Simulation summary

Formula & Case & Method & Remark & Result \\
\hline
bond cleavage in MoO$_2$Br$_2$* forming MoOBr$_2$* + O* on Si-terminated tetragonal MoSi$_2$(112) after preadsorption of 12.1 O atoms nm⁻² & 1.24 nm² of surface per periodic cell & r²SCAN+rVV10//rev-vdW-DF2 & the same calculation in rev-vdW-DF2 missed its lab check on clean surfaces' barriers; the surface itself rearranges; the layer rearranges into a higher form than its reference, and a lower one may exist; it may split as it lands; the layer has a lower arrangement that the search missed; may include a further rebuilding of the surface; only an estimate, as no saddle converged & transition-state energy relative to the adsorbed reactant 1.12 eV \\
step CH$_3$OH* + Cl* → CH$_3$O* + HCl* on Mo(321) with a preadsorbed Cl coverage of 7.2 nm⁻² & 1.11 nm² of surface per periodic cell & RPBE//rev-vdW-DF2 & the barrier may be too high, as the path starts above the reactants' lowest state & E$_{TS}$ − E$_{IS}$, with the reactants adsorbed separately as the initial state 1.18 eV; E$_a$ of the reverse step, with the products adsorbed apart as the reference 0.55 eV \\